First-principles data

With DFT-HSE06, we obtain for a substitutional S impurity at the O site (SO) in monoclinic Ga₂O₃ (charge +1, spin 1/2, on the O site with 3 Ga at a mean 1.91 Å, about C1 symmetry, nucleus: Ga with 6 O at 1.92 to 2.06 Å, 3.25 Å from the atom with the most spin) (remark: this charge is never the stable one) an e²qQ/h for ⁶⁹Ga of 8.48 MHz, a η_EFG of 0.34, a Voronoi spin population of the atom of -0.003 electrons, a s-projected spin magnetization within the atom's PAW sphere of -0.001 electrons and a p contribution to the site's PAW-sphere spin magnetisation of -0.002 electrons. Calculations on the Al-Li pair (AlGa–LiGa) in wurtzite GaN (charge 0, spin 1, about C1 symmetry, nucleus: Ga with 4 N at 1.92 to 1.96 Å, 1.96 Å from the atom with the most spin) with r2SCAN on HSE06 geometries yield an e²qQ/h for ⁶⁹Ga of 12.9 MHz and a Voronoi spin population of the atom of -0.005 electrons.